Calculated properties

When orthorhombic Mg3Be2Te5 (#36) (gap: HSE06, wavelength: 589, thickness: 500) is calculated with HSE06, changed by as much as spin-orbit coupling changes PBE's, the calculated band gap with spin-orbit coupling is 3.18 eV.
We ran HSE06 on cubic Na3LiRe4O16 (#215) and found that its calculated band gap with spin-orbit coupling is 6.23 eV, its density is 2.45 g/cm³ and its energy above competing phases is 2 meV/atom.
We ran HSE06, changed by as much as spin-orbit coupling changes PBE's on monoclinic CsLiPtSe3 (#11) (gap: HSE06, wavelength: 589, thickness: 500) and found that its calculated band gap with spin-orbit coupling is 1.25 eV.
We ran HSEsol on Na2ZnSiTe4 (I-42m) and found that its calculated band gap with spin-orbit coupling is 1.03 eV and its energy above competing phases is 22 meV/atom.